With EV93, we obtain for LuScCu2O4 [No. 164] a ⟨ε∞⟩ of 5.338, a n∞ (orientational average) of 2.310 and an optical anisotropy Δn (ne − no) of -0.176.
With N12, we obtain for Cs3Rb2LiSb2 [No. 166] (remark: doubtful) a ⟨ε∞⟩ of 7.835 and a n∞ (orientational average) of 2.799.
With r2SCAN meta-GGA, we obtain for BaSrIn4O8 [No. 6] a ⟨ε∞⟩ of 3.860 and a n∞ (orientational average) of 1.965.
With r²SCAN+D3(BJ)-ATM, we obtain for RbKNa2S2 [No. 99] a ⟨ε∞⟩ of 3.284, a n∞ (orientational average) of 1.812 and an optical anisotropy Δn (ne − no) of 0.007.
With r²SCAN+D4, we obtain for Ba4BiTe2Br [No. 139] (remark: doubtful) a ⟨ε∞⟩ of 6.297 and a n∞ (orientational average) of 2.509.
With DFT (PBEsol), we obtain for Cu2Al2STe3 [No. 5] (remark: doubtful) a ⟨ε∞⟩ of 9.540 and a n∞ (orientational average) of 3.089.
Calculations on Ca2MgN2 [No. 9] with HLE16 yield a ⟨ε∞⟩ of 5.451 and a n∞ (orientational average) of 2.335.
With DFT (PBEsol), we obtain for SrHOBr [P3m1] a ⟨ε∞⟩ of 3.266, a n∞ (orientational average) of 1.807 and an optical anisotropy Δn (ne − no) of -0.054.
With DFT (PBEsol), we obtain for BeZnGe2As4 [I-4] (remark: doubtful) a ⟨ε∞⟩ of 14.60 and a n∞ (orientational average) of 3.821.
Calculations on Ga3Al4As7 [No. 160] with DFT (PBEsol) (remark: doubtful) yield a ⟨ε∞⟩ of 11.23, a κl,avg (300 K) of 29.64 W/m-K, a lattice thermal conductivity κ⊥ (normal to c) at 300 K of 33.62 W/m-K, a phonon thermal conductivity along the c-axis at 300 K of 21.67 W/m-K, an orientation-averaged phonon thermal conductivity at 300 K for isotopically pure material of 29.92 W/m-K and a n∞ (orientational average) of 3.351.
Calculations on Zn4Se3SF4 [P1] with r2SCAN meta-GGA yield a ⟨ε∞⟩ of 3.724 and a n∞ (orientational average) of 1.930.
With r2SCAN meta-GGA, we obtain for Sr4Sb2O [No. 107] (+2.4% (001) biaxial strain) (remark: doubtful: two programs disagree under PBEsol) a ⟨ε∞⟩ of 7.133 and a n∞ (orientational average) of 2.671.